Computed values

Within the study of a defect in HSE06 (with r2SCAN+rVV10's lattice and size correction), an interstitial H atom in Al2 N4 W1 (No. 148) is found to have a depth of the hydrogen interstitial donor level below the conduction band edge, from HSE06 of 0.78 eV, a HSE06 defect acceptor level above the VBM of 3.29 eV, a HSE06 depth of the defect's deepest level from the nearer band edge of 0.78 eV and a H⁺ interstitial formation energy at the valence band edge with respect to gas-phase H2 (HSE06 hybrid functional) of -1.29 eV.

An interstitial H atom in In1 La1 O12 Sb2 Ti2 (No. 13) was studied in the study of a defect in HSE06 (on r2SCAN's structures), where its depth of the hydrogen interstitial donor level below the conduction band edge, from HSE06 equals 0.56 eV and its HSE06 depth of the defect's deepest level from the nearer band edge equals 0.56 eV.

An interstitial H atom in alpha-Ga2O3 was studied in a hydrogen-like model (on r2SCAN's band mass) (remark: a hydrogen-like estimate), where its depth of the hydrogen interstitial donor level below the conduction band edge, from HSE06 equals 0.02 eV and its HSE06 depth of the defect's deepest level from the nearer band edge equals 0.02 eV.

An interstitial H atom in Mo1 O3 (No. 9) was studied in the study of a defect in HSE06 (with r2SCAN's lattice and size correction), where its depth of the hydrogen interstitial donor level below the conduction band edge, from HSE06 equals 1.02 eV, its HSE06 defect acceptor level above the VBM equals 3.89 eV, its HSE06 depth of the defect's deepest level from the nearer band edge equals 1.02 eV and its H⁺ interstitial formation energy at the valence band edge with respect to gas-phase H2 (HSE06 hybrid functional) equals -2.95 eV.

An interstitial H atom in C1 N1 O1 Tl1 (No. 46) was studied in the study of a defect in HSE06 (on r2SCAN's structures), where its depth of the hydrogen interstitial donor level below the conduction band edge, from HSE06 equals 1.14 eV, its HSE06 defect acceptor level above the VBM equals 2.27 eV and its HSE06 depth of the defect's deepest level from the nearer band edge equals 1.14 eV.